First-principles data

At the r2SCAN+rVV10 level, substitutional potassium on the aluminum site in ordered In0.75Al0.25As (P-43m, no. 215) (an ordered alloy) shows a nearest-neighbour K–As distance, charge state -2 of 3.00 Å and an off-center distance of the K dopant, charge state -2 of 1.09 Å.